DFT results

pristine bixbyite-type Y2O3(111), surface Y atom (bonded to 5 O, and to Cl of the adsorbate; 0.9 Å below the adsorbate-free surface's top heavy atom; one of 3 alike) beside reacted HCl (split into Cl (on Y) and H (on O)), coverage 0.52 per nm² by r2SCAN ΔSCF on r2SCAN+rVV10 geometries (remark: its lab check passed, but had no case like this; other products may be lower; less sure for a transition metal in a compound) => binding energy offset of the yttrium 3d5/2 photoemission peak from the substrate's own peak 0.33 eV, Y 3d5/2 CLS in the initial-state approximation, relative to the substrate peak 0.24 eV, Y 3d5/2 core-level shift from the substrate line (final-state part only) 0.09 eV